At the RPBE on rescaled r²SCAN geometries level, the Mn-F pair (Mn on Cu's site and F on Cu's site) in Cu [Fm-3m] (108-site supercell, 4.59 Å apart, on lattice sites 4.37 Å apart, sharing no host neighbours) (remark: the same calculation in r2SCAN missed its lab check on indium's pairs in Cu and Ag) shows a binding energy E_b (positive values indicate an attractive interaction) of 0.022 eV.

According to rev-vdW-DF2, the elementary step CH3OH* → CH3* + OH* on RuAl(110) with mixed Al/Ru termination (remark: this method missed its lab check; the path may rise further; only an estimate, as no saddle converged) has an E_TS − E_IS, with the adsorbed reactant as initial state of 0.68 eV and a transition-state energy referenced to the vapor-phase reactant of -0.01 eV.

According to LAK on r²SCAN geometries, an H atom (of a hydroxyl; nearest O at 0.979 and 1.96 Å; its O has Zn at 2.12 Å (which has 4 O), In at 2.17 Å (6 O), In at 2.30 Å (6 O)) at interstitial H (charge -1; as a hydroxyl; nearest metals Zn at 2.5 Å, In at 2.5 Å, Zn at 2.5 Å, In at 2.9 Å and Zn at 3.1 Å) in amorphous In-Zn oxide (In:Zn = 2:1) (remark: such values missed their lab check, which had only other elements; a learned potential made the glass; it may ionize in a larger cell; metals trap two of the electrons, and in HSE06 such forms are almost never as stable as charge +1) has a ²H NMR quadrupolar coupling parameter C_Q of 0.254 MHz and a quadrupole asymmetry parameter η of 0.05.

According to HSE06 (partly with r²SCAN force constants) + T-matrix and Boltzmann transport, a chlorine atom occupying a carbon lattice site in 4H-SiC (4H polytype, hexagonal (h) C site, charge -1, no free-carrier scattering, 1e20 defects/cm³) (remark: the same calculation in r2SCAN missed its lab check on dopants that give free carriers; from a small supercell, whose images affect the defect strongly) has an avg. phonon-defect scattering rate (ΔM only, f = 2 THz) of 0.052 ns⁻¹, an avg. phonon-defect scattering rate (ΔM only, f = 3 THz) of 0.28 ns⁻¹, an avg. phonon-defect scattering rate (ΔM only, f = 4 THz) of 1.0 ns⁻¹, an avg. phonon-defect scattering rate (ΔM only, f = 6 THz) of 8.0 ns⁻¹, an avg. phonon-defect scattering rate (ΔM only, f = 8 THz) of 47 ns⁻¹ and an avg. phonon-defect scattering rate (ΔM only, f = 12 THz) of 22 ns⁻¹.

According to HSE06, an O vacancy near the interface of amorphous La2O3 on amorphous HfO2 (2.3 Å into the amorphous La2O3 from interface 1, at a site bonded to 4 La) (remark: one site in one model) has a net spin magnetic moment in charge state -1 of 1 μ_B, a d_min(La–La) across the vacancy, q = -1 of 3.61 Å and a Hirshfeld spin moment of the La atom carrying the most spin, charge state -1 of 0.18 μ_B.

At the rev-vdW-DF2 level, the reaction Zr(CH2)(CH3)Cp2* → Zr(CH3)Cp2* + CH2* on Si-terminated ZrSi2(021) (axes c < a < b) shows a d(Zr–C) at the transition state for the bond being cleaved of 3.23 Å, a magnitude of the TS imaginary frequency with the slab atoms held fixed of 17 cm-1, a net charge on the adsorbate at the saddle point (Bader partitioning) of -0.72 e and a change in forward activation energy on including zero-point energy of 0.01 eV.

At the PBEsol on HSE06 geometries level, a pair made of phosphorus on the indium site and phosphorus on the indium site in InP (charge -1, spin 1/2, about C1 symmetry, nucleus: P with 3 P at 2.22 to 2.26 Å, part of the defect, 4.81 Å from the atom with the most spin) (remark: this charge is never the stable one; rough, as it's sensitive to the k-mesh; the isotropic part lacks core polarization; in a test radical the isotropic part was over 25% off the all-electron value) shows an isotropic hfcc a(³¹P) of 0.98 MHz and a dipolar ³¹P hyperfine coupling T (A∥ = A_iso + 2T) of 3.89 MHz.

At the rev-vdW-DF2 level, NO* on Ir(100) (remark: this method missed its lab check) shows an adsorption energy ΔE_ads (exothermic negative) of -2.60 eV and a formation energy E_f with respect to gaseous NH3, H2O and H2 of 1.61 eV.

According to ωB97M-V/SMD//B3LYP-D4, NH2O⁻-mediated Ge–Si bond scission in the SiGe model cluster GeH(SiH3)2-SiH3 in water (3 further explicit waters, etchant at 1 mol/L, direct path with no adduct) (remark: this method missed its lab check; ωB97M-V's barriers for Ge and SiGe are far above those from measured etch rates) has a maximum Gibbs energy rise from the reactants or any minimum to a later transition state at 25 °C of 132.5 kJ/mol, a base-10 logarithm of the per-bond Eyring rate in s⁻¹ at 25 °C and an etchant concentration of 1 mol L⁻¹ of -10.4 and an Eyring log(k_2/M⁻¹ s⁻¹) per bond at 25 °C and infinite dilution of -10.4.

At the RPBE on r²SCAN geometries level, cadmium diffusion by exchange with a vacancy in AlSc [Pm-3m] (on Sc's site, paired with a vacancy of Sc) (remark: not checked against measurements) shows a vacancy–solute binding energy, positive for attraction of 0.10 eV.

According to r²SCAN+rVV10, the etch step Cl2(g) → 2 Cl (each on 1 Ir) (Cl2 breaking its Cl-Cl bond) on clean IrO2(110) (1.20 nm² cell) (remark: not checked against measurements; a structure isn't fully relaxed) has an energy of the lowest-lying product found for the same dissociation relative to the separated reactants (connectivity may differ from that written) of -4.34 eV.

According to HSE06, a pair made of the oxygen self-interstitial and a silicon atom occupying a hafnium lattice site in ordered Hf0.5Zr0.5O2 [Pc] (polar orthorhombic phase, Hf and Zr in alternate (001) planes, charge +1, spin 1/2, about C1 symmetry, nucleus: Zr with 7 O at 2.03 to 2.31 Å, 2.91 Å from the atom with the most spin) (remark: this charge is never the stable one; the isotropic part lacks core polarization) has an axial hyperfine parameter b of ⁹¹Zr (defined by A∥ = a + 2b) of -1.79 MHz.

At the r2SCAN level, F trapped at a vacancy of Si in WSi2 [I4/mmm] (F next to 1 W and 4 Si) (remark: not checked against measurements) shows an interstitial F–vacancy binding energy without zero-point correction (positive = attractive) of 4.25 eV and a binding energy E_b between the vacancy and the F interstitial (zero-point vibrations included, positive if binding is favourable) of 4.28 eV.

According to PBEsol, the band of the Si-O stretch of OH bonded to Si (mixed with the bend of OH bonded to Si; motion of the slab's own bonds; the lower in wavenumber of 2 such; 2 modes per cell) at the reacting site after the step O-H* + MoOCl4 → O-MoOCl3* + HCl on Q³ α-cristobalite SiO2(101) surface (4.9 SiOH nm⁻²) (1.6 nm² cell) (remark: the product may have lower forms) has a mean internuclear distance r of the bonds taking part in the stretch of 1.642 Å.

At the r2SCAN level, an interstitial cobalt atom in cubic Sc2O3 shows a shortest Co–O bond length, q = -3 of 1.86 Å.

At the HSE06 ΔSCF on r²SCAN geometries level, a vanadium atom occupying a lanthanum lattice site in hexagonal La2O3 [P-3m1] (charge +2, atom: O with 5 La at 2.40 to 2.85 Å, 3.6 Å from the defect) (remark: such values missed their lab check) shows an O 1s BE shift referenced to the same crystallographic site in the pristine host of -0.12 eV and an O 1s core-level shift with respect to the site-averaged pristine bulk value of -0.38 eV.

According to G0W0@ωB97X-D3(BJ)//ωB97X-D3(BJ), gaseous Mn(OH)(Me-amd) (name: (N,N'-dimethylacetamidinato)(hydroxo)manganese) (remark: not checked against measurements) has an E_B of occupied level 1 (numbered from the HOMO, degenerate levels grouped) of 7.9 eV, an E_B of occupied level 2 (numbered from the HOMO, degenerate levels grouped) of 8.0 eV, an E_B of occupied level 3 (numbered from the HOMO, degenerate levels grouped) of 8.6 eV, an E_B of occupied level 4 (numbered from the HOMO, degenerate levels grouped) of 9.4 eV, an E_B of occupied level 5 (numbered from the HOMO, degenerate levels grouped) of 9.5 eV and an E_B of occupied level 6 (numbered from the HOMO, degenerate levels grouped) of 10.2 eV.

According to r2SCAN, an antimony atom occupying a silicon lattice site in Si2N2O [Cmc2_1] (net spin 1 μB at charge -2 and 0 μB at charge -3, in a metastable form at charge -2) (remark: one charge is never the lowest (negative U); the same atoms are lower as another defect; such energies were too low in their lab check) has a vertical absorption energy for exciting an electron from the defect at charge -3 to the conduction band of 2.24 eV and a classical (Franck-Condon) emission energy for radiative hole capture at charge -3 of 3.38 eV.

According to r2SCAN, an O atom (bonded to 4 Zn; 2.94 Å from the defect) at an O vacancy holding one H (charge +1; as H on metal; the missing O was bonded to 1 Ga and 3 Zn; nearest metals Zn at 1.7 Å, Zn at 2.1 Å, Zn at 2.2 Å, Ga at 3.0 Å and Zn at 3.4 Å) in amorphous gallium-zinc oxide (1:5 Ga:Zn) (remark: not checked against measurements; a learned potential made the glass; without the cell's charged background, about 0.2 eV higher per unit of positive charge; with the core hole its sign may differ) has an initial-state oxygen 1s core-electron binding energy minus its mean value in the film without defects of -0.33 eV and an O 1s binding energy shift in the initial-state approximation, relative to the same atom without the defect of 0.11 eV.

At the PBEsol on rescaled r²SCAN geometries level, an extra Cl atom in amorphous TiN (in one cell, at the most stable site, with nearby atoms Ti 2.34, Ti 2.59, Ti 2.66, Ti 2.74, Ti 2.75 Å away, without zero-point energy) (remark: not checked against measurements; the glass itself settled at a site, which makes this unsure; a site's energy may be too low, if the glass itself settled; a most stable site has a host atom moved to another place, and a lower one may have been missed; a learned potential made the glass) shows a solution energy per atom at the most stable site relative to Cl2 gas of -2.21 eV.

At the r²SCAN+rVV10 level, a Cl atom (in Cl3Si; bonded to Si) of reacted SiCl4 (split into Cl3Si (on O and Ti) and Cl (on Ti)) on pristine anatase TiO2(101) (coverage 0.86 per nm²) (remark: other products may be lower) shows an internuclear distance of the chlorine-silicon bond of 2.01 Å and a height above the topmost non-hydrogen atom of the adsorbate-free surface of 3.4 Å.

At the r²SCAN ΔSCF on HSE06 geometries level, an Al atom (bonded to 4 O at 1.71 to 1.86 Å; 2.8 Å from the defect's centre; 0.7 Å into the amorphous Al2O3 from the interface) at an O vacancy (charge +2; 0.5 Å into the amorphous Al2O3 from the interface) in a stack of non-crystalline Al2O3 layer over a non-crystalline SiO2 underlayer (remark: atoms' shifts narrowly missed their lab check; one small model of the interface; includes a wider rearrangement of the stack; the frozen core made Al's shifts 12% off in test molecules) shows an Al 2p chemical shift relative to the same atom in the absence of the defect of 1.27 eV.

At the r2SCAN level, Ga at the Cu(111)/β-Si3N4(0001) coincidence interface (most stable site, one solute atom per 0.50 nm², matched at 9:1 surface cells, rotated by 0°, Si3N4 strained by -0.3% and -0.3%) (remark: an idealized interface, with no sites tried inside the Si3N4) shows a minimum Ga-Cu distance from the solute of 2.50 Å, a Bader charge of solute Ga of 0.27 e and a Voronoi atomic volume of segregated Ga of 13.3 Å³.

According to r2SCAN, a magnesium atom occupying an aluminum lattice site in theta-Al2O3 (on the Al site with 6 O neighbours at a mean 1.93 Å, net spin 1 μB at charge 0 and 0 μB at charge -1) (remark: depends on the cell's size; such energies were too low in their lab check) has an E_em^vert (e⁻ capture, initial q = 0) of 4.93 eV and a vertical absorption energy for exciting a valence band electron to the defect at charge 0 of 0.64 eV.

According to r2SCAN, a Zn atom (bonded to 3 O and 1 H; to 4 O without the defect; 1.82 Å from the defect) at an O vacancy holding one H (charge -1; as H on metal; the missing O was bonded to 1 In and 3 Zn; nearest metals Zn at 1.8 Å, Zn at 2.0 Å, Zn at 2.2 Å, In at 2.7 Å and Zn at 3.0 Å) in amorphous indium-zinc oxide (1:5 In:Zn) (remark: such values missed their lab check; a learned potential made the glass; it may ionize in a larger cell; metals trap two of the electrons, and in HSE06 such forms are almost never as stable as charge +1; includes a lasting rearrangement of the glass) has a QCC C_Q for Zn-67 of 24.4 MHz and a quadrupole asymmetry parameter η of 0.13.

At the LAK on r²SCAN geometries level, an O atom (bonded to 1 In and 2 Ga at 1.79 to 2.10 Å) in amorphous indium-gallium oxide (1:5 In:Ga) (defect-free, quenched sample 6) (remark: such values missed their lab check; a learned potential made the glass) shows an oxygen-17 quadrupolar coupling C_Q of 4.38 MHz.

At the ωB97M-V/C-PCM//B3LYP-D4 level, Si–N bond cleavage by aqueous OH⁻ in the silicon nitride cluster model SiF3-N(SiH3)2 (4 further explicit waters, etchant at 1 mol/L, associative path) (remark: this method missed its lab check) shows a G(reactant complex) − G(separated reactants) at 25 °C of 36.7 kJ/mol, a relative Gibbs energy of TS2 (2 H transfers, 25 °C, separated reactants = 0) of 1.7 kJ/mol, a relative Gibbs energy of the adduct INT2 (25 °C, separated reactants as zero) of -83.1 kJ/mol, a ΔG‡(TS3) relative to separated reactants (Si–N scission + 2 H transfers, 25 °C) of -0.4 kJ/mol and a Gibbs free energy change from the separated reactants to the product complex at 25 °C of -99.7 kJ/mol.

According to r2SCAN, IrAl3 [P63/mmc] (Na3As-type structure, in shear on (11-20) along [1-100], other stresses relaxed) has a linear-elastic shear modulus of 38 GPa.

According to r2SCAN, an O atom (bonded to 1 In and 3 Zn; 3.47 Å from the defect) at an O vacancy with one H 4.2 Å away (charge -1; as H on metal; the missing O was bonded to 1 In and 3 Zn; the metals nearest to the vacant site are Ga at 1.5 Å, In at 1.8 Å, Zn at 2.5 Å, Zn at 2.6 Å and Zn at 3.3 Å) in amorphous InGaZnO_x (In/Ga/Zn molar ratio 1/1/4) (remark: such values missed their lab check; a learned potential made the glass; metals trap two of the electrons, and in HSE06 such forms are almost never as stable as charge +1) has an oxygen-17 quadrupolar coupling C_Q of -1.80 MHz and a quadrupole asymmetry parameter η of 0.41.

According to HSE06, gallium on the arsenic site near the interface of Al2O3 on cation-terminated In0.5Ga0.5As(001) (2.6 Å into the In0.5Ga0.5As from interface 1, the upper cation-terminated (001) face of In0.5Ga0.5As against Al2O3, at a site bonded to 2 Ga + 2 In) (remark: one site in one model; one charge is only metastable; includes a wider rearrangement of the stack; not converged with the cell's size; its depth differs with its charge; this method missed its lab check) has a +1/0 trap level above the valence band edge of amorphous Al2O3 of 2.30 eV and a separation between the amorphous Al2O3 conduction-band edge and the +1/0 trap level, E_C − E_t of 3.13 eV.

At the r²SCAN+rVV10 level, the Ru/o-Hf0.5Zr0.5O2/Ru stack in short circuit ((111)-oriented Pca2_1 film, (0001)-oriented metal) (6 cation planes thick, ordered alloy, hcp Ru strained to fit the film, abrupt single-domain model, polarization counted from cubic fluorite, with Sn in place of all the outermost cations at its top interface, polarized toward the top interface, planes counted from the interface that the polarization points away from) (remark: not checked against measurements) shows an average Bader charge of the cations in cation plane 1 of 2.57 e, an average Bader charge of the cations in cation plane 2 of 2.67 e, an average Bader charge of the cations in cation plane 3 of 2.67 e, an average Bader charge of the cations in cation plane 4 of 2.67 e, an average Bader charge of the cations in cation plane 5 of 2.67 e and an average Bader charge of the cations in cation plane 6 of 2.01 e.

At the HSE06 level, hydrogen at an interstitial site near the junction of orthorhombic-phase HfO2(100) and amorphous Al2O3 (3.5 Å into the amorphous Al2O3 from interface 1, bonded to 1 O at charge +1, bonded to 2 Al at charge -1) (remark: one site in one model; a metastable level; this method missed its lab check) shows a trap energy above the o-HfO2 valence band maximum, 0/-1 transition of 2.46 eV, a trap depth ε(0/-1) below the o-HfO2 CBM of 3.57 eV, a 0/-1 trap level above the valence band edge of amorphous Al2O3 of 2.02 eV and a separation between the amorphous Al2O3 conduction-band edge and the 0/-1 trap level, E_C − E_t of 3.42 eV.